crystal; symmetry; case; theory; remark; result
pristine GaN (10-10) facet; -; "O atom (in C2H5O; bonded to C, and to Ga of the surface) of reacted EtOH (split into C2H5O (on Ga) and H (on N)), coverage 1.01 per nm²"; HSE06 ΔSCF on r2SCAN+rVV10 geometries; "its lab check passed, but had no case like this; other products may be lower"; BE(O 1s) relative to E_vac of the surface prior to adsorption (single-line experimental calibration) 535.29 eV
gallium-doped Hf0.5Zr0.5O2, monoclinic P21/c polymorph, 12.5% cation-site substitution, 3.12% of O sites vacant as compensation; -; clamped to the polar phase's (111) plane at -2% biaxial strain, in its own lowest orientation, one quasi-random Hf14Zr14Ga4O62 cell; r2SCAN+rVV10; the monoclinic phase is strongly distorted; "Bader charge of Ga (average) 2.01 e; Bader charge of Hf (average) 2.72 e; Bader charge of Zr (average) 2.67 e; Bader charge of O (average) -1.35 e"
In at the (10-12)[1-210] symmetric tilt grain boundary in hcp Ru; -; one solute atom per 0.69 nm²; r2SCAN; not checked against measurements; surface binding energy of the solute relative to a substitutional site in bulk Ru, negative for binding, at the most stable site on either fracture surface -2.85 eV
pristine surface of amorphous InGaZnO4; -; Cl atom (bonded to Al, and to Zn of the surface) of intact adsorbed AlCl3, coverage 0.86 per nm²; HSE06 ΔSCF on r2SCAN+rVV10 geometries; "its lab check passed, but had no case like this; one small patch, and a learned potential made the glass"; BE(Cl 2p3/2) relative to E_vac of the surface prior to adsorption (single-line experimental calibration) 204.60 eV
pair of neutral Co and Sn atoms in vacuum; -; lowest electronic state found, spin-unrestricted; scalar-relativistic r2SCAN; -; "excess of α over β electrons at an interatomic distance of 1.4 Å 1; excess of α over β electrons at an interatomic distance of 1.5 Å 1; excess of α over β electrons at an interatomic distance of 1.6 Å 1"
SiH4 on Co(0001) with every fcc hollow filled by H; -; coverage 1.19 per nm², intact; vdW-DF2; not checked against measurements; E_ads (negative for stable adsorption) -0.19 eV
vacuum-separated Hf0.5Zr0.5O2 (211) slab containing 5 cation planes and constructed from the antipolar orthorhombic structure (space group Pbca); -; indexed on a 10.0 × 5.2 × 5.1 Å cell, Hf and Zr in alternate planes, with 8 H2O taken up on each face per 90 Å² cell; r2SCAN+rVV10; "not checked against measurements; some molecules are loosely bound and turn easily; sensitive to the arrangement of H"; "interplanar spacing of cation planes 1 and 2, indexed from the surface with the higher vacuum energy level 2.938 Å; interplanar spacing of cation planes 2 and 3, indexed from the surface with the higher vacuum energy level 2.948 Å; interplanar spacing of cation planes 3 and 4, indexed from the surface with the higher vacuum energy level 2.948 Å; interplanar spacing of cation planes 4 and 5, indexed from the surface with the higher vacuum energy level 2.943 Å"
gaseous MoI2; -; name: molybdenum diiodide; binary-encounter-Bethe (BEB) theory on Hartree-Fock orbitals with an ωB97M-V threshold; "not checked against measurements; Hartree-Fock's electronic state may differ from DFT's"; "total electron impact ionisation cross-section at 70 eV 15.2 Å²; total electron impact ionisation cross-section at 100 eV 14.0 Å²; total electron impact ionisation cross-section at 200 eV 10.4 Å²; total electron impact ionisation cross-section at 500 eV 5.80 Å²; total electron impact ionisation cross-section at 1000 eV 3.45 Å²"
orthorhombic-phase (100) Hf0.5Zr0.5O2 on top of a-SiO2; -; "O atom (bonded to 3 Si at 1.75 to 1.82 Å; 4.5 Å from the defect's centre; 5.1 Å into the amorphous SiO2 from the interface) at an O vacancy (charge +2; 3.3 Å into the amorphous SiO2 from the interface) in a stack"; PBEsol ΔSCF on HSE06 geometries; "atoms' shifts narrowly missed their lab check; one small model of the interface; the alloy is an ordered stand-in; includes this model's interface dipole"; "core-level O 1s binding-energy shift (relative to the mean line inside the orthorhombic Hf0.5Zr0.5O2 without the defect) 4.81 eV; initial-state part of the O 1s shift (relative to the mean line inside the orthorhombic Hf0.5Zr0.5O2 without the defect) 3.43 eV; final-state binding-energy shift ΔE_final of O 1s w.r.t. the interior average of defect-free o-phase Hf0.5Zr0.5O2 1.38 eV"
pristine molybdenum (110) substrate; -; C atom (bonded to 2 H and 2 C) of intact adsorbed Si(nPr)Cl3, coverage 0.89 per nm²; r2SCAN ΔSCF on r2SCAN+rVV10 geometries; "not checked against measurements; at best metastable, as a reacted form is lower"; "core-level C 1s binding-energy shift (relative to C bonded to 2 H and 2 C in gaseous Si(nPr)Cl3, after adding the adsorbate-free surface's work function) -1.01 eV; initial-state part of the C 1s shift (relative to C bonded to 2 H and 2 C in gaseous Si(nPr)Cl3, after adding the adsorbate-free surface's work function) 0.84 eV; final-state (screening) part of the C 1s shift (relative to C bonded to 2 H and 2 C in gaseous Si(nPr)Cl3, after adding the adsorbate-free surface's work function) -1.85 eV"
wurtzite beryllia; -; Mg_Be, neutral, 1e20 defects/cm³; HSE06 (partly with r2SCAN force constants) + T-matrix and Boltzmann transport; the same calculation in r2SCAN missed its lab check; "average phonon-defect scattering rate at 3 THz due to force-constant changes only 0.63 ns⁻¹; average phonon-defect scattering rate at 4 THz due to force-constant changes only 2.4 ns⁻¹; average phonon-defect scattering rate at 6 THz due to force-constant changes only 22 ns⁻¹; average phonon-defect scattering rate at 8 THz due to force-constant changes only 120 ns⁻¹; average phonon-defect scattering rate at 12 THz due to force-constant changes only 67 ns⁻¹; average phonon-defect scattering rate at 16 THz due to force-constant changes only 37 ns⁻¹"
molybdenite (molybdenum(IV) sulfide); P6_3/mmc; Ba_Mo; G0W0@r2SCAN + r2SCAN+rVV10 relaxation energies; "a charge may not be stable; not converged with the cell's size; a doubtful quasiparticle; not checked against measurements"; transition level ε(1+/0) measured from the VBM 0.07 eV
amorphous indium gallium zinc oxide with an atomic ratio of In:Ga:Zn = 1:3:2; -; "O vacancy holding two H (charge +1; as two H on metals; the missing O was bonded to 1 In, 1 Ga and 2 Zn; nearest metals Ga at 1.7 Å, Zn at 1.9 Å, Zn at 2.3 Å, In at 2.8 Å and Zn at 3.5 Å)"; HSE06 on r2SCAN geometries; "not checked against measurements; a learned potential made the glass; this form is never the stable one in HSE06"; "overall ESR hyperfine broadening from In, Ga and H nuclei (standard deviation σ) 20.2 mT; second-moment width √M2 of the full In, Ga and H ESR hyperfine envelope omitting the nucleus with the largest share of M2 3.6 mT; spin PR (fraction of the ~170-atom supercell) 0.019"
gaseous Fe(CO)3(CNMe); -; name: tricarbonyl(methyl isocyanide)iron; ωB97M-V//ωB97X-D3(BJ); not checked against measurements; vertical photodetachment energy of the anion 2.35 eV
monoclinic zirconium oxide; -; Li_Zr; r2SCAN with HSE06 band edges; a charge may not be stable; "zero-phonon transition energy for electron capture by the q = 0 defect 3.74 eV; Franck-Condon shift dFC for capture of an electron by a center of charge 0 1.28 eV; average phonon energy for electron capture in charge state 0 80 meV; lower-bound estimate of the Huang–Rhys parameter S for electron trapping in charge state 0 16.0; classical barrier for nonradiative electron capture in the 0 charge state 1.17 eV; emission linewidth at room temperature for electron capture by the 0 charge state 0.79 eV"
gaseous Ru(CO)3(CNMe); -; name: tricarbonyl(methyl isocyanide)ruthenium; ωB97M-V//ωB97X-D3(BJ); not checked against measurements; "VIE 7.37 eV; EA_v 0.68 eV; EA (adiabatic) 1.10 eV; vertical photodetachment energy of the anion 1.95 eV"